Ga3P2As (Imm2, No. 44), (100) surface plane, 3.9 Å film | DFT-PBEsol | theoretical direct band gap: 1.863 eV
Mg2TiGeO6 (R3, No. 146), neutral germanium on the magnesium site (site 1 of 2), 40-atom cell, from the pure elements | MACE-MPA-0 (machine-learned potential) | E_form: 4.18 eV
SiAs, nanosheet | r2SCAN+D3(BJ) | conduction band minimum below the vacuum level: 3.76 eV
LaMnSi (P4/nmm) | DFT-PBEsol | magnetic moment per atom: 0.58 μB/atom; vs lab value: saturation moment per atom 0.08 μB (PbFCl type)
W3MoS3Se5 (P3m1, No. 156), iodine at the selenium position (site 4 of 5), 1 in 15 | PBE+D3(BJ) | substitution energy E_sub: 1.76 eV
ZrNbP (Pnma), (001) surface, 8.2 Å film | DFT-PBEsol | surface formation energy: 2.29 J m⁻²
BiSbSTe2 (R3m, No. 160), nanosheet, 1 layer | DFT (LDA) (remark: doubtful) | conduction band minimum below the vacuum level: 4.34 eV
GaB2As3 (Cmc21, No. 36) | MACE-MPA-0 (machine-learned potential) | mixing enthalpy with respect to P63mc BAs and P63mc GaAs: 174.2 meV/atom
Ga5P3As2 (I-4m2, No. 119), (100) surface plane, 4.0 Å film | PBE+D4 (remark: doubtful: it includes the strain energy of another functional's geometry) | surface formation energy: 0.80 J m⁻²
Mn2Co3Ni3 (P-4m2) | PET-OMat-S (machine-learned potential) | E_form: -0.02 eV/atom
InAlN2 (P3m1, No. 156), scandium at the indium position, 1 in 9 | DFT-PBE | unit-cell parameter a: 3.327 angstrom | lattice constant c: 5.496 angstrom | ⟨dNN⟩ (dopant site, 4-fold coordination): 2.077 angstrom | relative change in mean atomic volume: -0.618 %
AgGaNBr (R3m, No. 160), (11-20) surface plane, 10.0 Å film | PBE0+D3(BJ)-ATM | conduction band minimum below the vacuum level: 5.04 eV
ZrTi3Nb2N6 (P4/mmm, No. 123), carbon at the nitrogen position (next to 6 Ti), 4.17% C | DFT-r2SCAN | unit-cell parameter a: 3.099 angstrom | lattice constant c: 13.05 angstrom | ⟨dNN⟩ (dopant site, 6-fold coordination): 2.134 angstrom | relative change in mean atomic volume: 0.183 %
α-quartz SiO2, (0001) surface plane, 10.9 Å film | PET-OMat-S (machine-learned potential) | surface formation energy: 2.23 J m⁻²; vs lab value: SiO2 (quartz, P3121): mean surface energy 0.78 J/m² (powder)
Ti3CuAl2 (P2/m, No. 10), (001) surface plane, 20.4 Å film | DFT-PBE | magnetic moment per atom: 0.15 μB/atom
Y2Sc6AlInN10 (Pm, No. 6) | DFT (LDA) | mean atomic volume: 11.4 Å³/atom